DFT results

According to r²SCAN, an O atom (bonded to 3 In and 1 Zn; 2.62 Å from the defect) at interstitial H (charge -1; as H on metal; nearest metals In at 1.8 Å, In at 2.1 Å, Zn at 2.5 Å, Ga at 2.5 Å and Zn at 3.2 Å) in In-Ga-Zn oxide (amorphous, 4:2:3 metal atomic ratio) (remark: such values missed their lab check; a learned potential made the glass; usually not the lowest form at this charge) has a ¹⁷O C_Q of 3.78 MHz and a ηQ of 0.63. According to r2SCAN+rVV10, SiH4 on a distorted clean cubic TaN(100) surface (coverage 0.65 per nm², reacted: split into SiH2 (on N and Ta) and 2 × H (on Ta), 2 Si-H bonds opened) (remark: this method missed its lab check; the thin slab distorts; the surface is metastable, as it has a lower form; other products may be lower) has an adsorption energy of the reacted state relative to the gas-phase molecule (negative if exothermic) of -1.59 eV. According to HSE06 ΔSCF on r2SCAN geometries, an In atom (with a share of the trapped electrons; neighbours O at 2.12, 2.13, 2.22, 2.28 and 2.52 Å; nearest metal Zn at 2.67 Å; 1.97 Å from the defect) at an O vacancy (charge 0; the missing O was bonded to 2 In and 2 Zn; nearest metals In at 2.0 Å, Zn at 2.0 Å, Zn at 2.1 Å, In at 2.4 Å and Zn at 3.4 Å) in amorphous InZnO_x (In/Zn = 1/2) (remark: not checked against measurements; a learned potential made the glass; it may ionize in a larger cell) has a core-electron binding energy shift ΔCEBE of In 3d from the In mean in the defect-free film of -0.77 eV. According to rev-vdW-DF2, the elementary step C2H2* + O* → CHC* + OH* on W(110) has a C-H separation at the saddle point for the dissociating bond of 1.55 Å, a length of the forming H-O bond in the transition state of 1.24 Å, an absolute value of the transition-state imaginary frequency, frozen slab of 1569 1/cm, a net Bader charge of the adsorbate at the transition state of -2.19 e and a ZPE difference between transition state and initial state of -0.15 eV. At the LAK on r2SCAN geometries level, an O atom (bonded to 2 In and 1 Ga; 2.72 Å from the defect) at an O vacancy holding one H (charge -1; as H on metal; the missing O was bonded to 3 In and 1 Ga; nearest metals Ga at 1.4 Å, In at 2.0 Å, In at 2.5 Å, In at 3.6 Å and Ga at 3.9 Å) in In-Ga-Zn oxide (amorphous, 3:1:1 metal atomic ratio) (remark: such values missed their lab check; a learned potential made the glass; metals trap two of the electrons, and in HSE06 such forms are almost never as stable as charge +1) shows a ¹⁷O C_Q of 3.53 MHz. At the r2SCAN+rVV10 level, Ti_4 on monolayer h-BN (most stable isomer lying flat on the surface) shows a minimum Ti-Ti interatomic distance in the cluster of 2.39 Å, a shortest bond length to surface N of 2.17 Å, a net atomic charge summed over the cluster, Bader method of 1.75 e, a Hirshfeld-partitioned net spin moment on the supported cluster of 1.8 Bohr magnetons and an adhesion energy of the cluster to the support, without cluster relaxation energy (positive = attractive) of 3.47 eV. According to r2SCAN on HSE06 geometries, S on O's site in monoclinic HfO2 (space group P21/c) (charge +3, spin 1/2, on the O site with 3 Hf at a mean 2.08 Å, about C1 symmetry, nucleus: O with 1 S at 1.98 Å and 3 Hf at 2.12 to 2.20 Å, 1.98 Å from the atom with the most spin) (remark: this charge is never the stable one; in a test radical the isotropic part was over 25% off the all-electron value) has a ¹⁷O A_iso of -44.1 MHz and an anisotropic ¹⁷O hyperfine coupling constant b (A∥ = a + 2b) of -23.1 MHz. At the RPBE + Boltzmann transport level, trigonal CuNiSb2 (space group P-3m1) (remark: the same calculation in r2SCAN missed its lab check) shows an a-axis phonon-limited resistivity at 295 K of 9.23 μΩ-cm, a phonon-limited electrical resistivity along c at 295 K of 16.8 μΩ-cm and a direction-averaged phonon-limited resistivity at 295 K of 10.9 μΩ-cm. According to r2SCAN+rVV10, a 3-atom Sb cluster on Ru(0001) (lowest form found, unreacted with the surface) (remark: this method missed its lab check) has an energy per atom to break the cluster up completely into isolated adatoms on the surface of 0.04 eV, a single-atom removal energy, referenced to an isolated adatom on the surface of 0.09 eV and an average binding energy per atom of the supported cluster, free-atom reference (positive = bound) of 4.75 eV. At the ωB97M-V//ωB97X-D3(BJ) level, the gas-phase dissociation GeMe3I⁺ → GeMe3 + I⁺ (remark: not checked against measurements) shows a dissociation energy at 0 K of 4.82 eV. According to LAK, tetragonal Ni2CaAs2 (space group I4/mmm) (r2SCAN-relaxed structure) has a (ρ₀λ)_a, constant mean free path of 14.4 ×10⁻¹⁶ Ω m², a resistivity–mean free path product for transport along c, constant-λ approximation of 9.53 ×10⁻¹⁶ Ω m² and a ρλ product (constant mean free path, from the direction-averaged conductivity) of 12.3 ×10⁻¹⁶ Ω m². According to r2SCAN+rVV10, the reaction [C2H2N3]* + MoO2Cl2 → Cl* + [C2H2N3]MoO2Cl at a full inhibitor layer of 1,2,4-triazole (bound by triazole + OH* → C2H2N3* + H2O; 3.4 per nm²), less one molecule per cell, on a-SiO2 (4.1 OH/nm²) (A = 1.45 nm² per cell) (remark: not checked against measurements; one patch of a glass that a learned potential made; the slab has a lower form) has an ETS − E(separated reactants) of 0.03 eV, a barrier height measured from the adsorbed state of 1.12 eV and a reaction energy between isolated reactants and isolated products of 0.46 eV.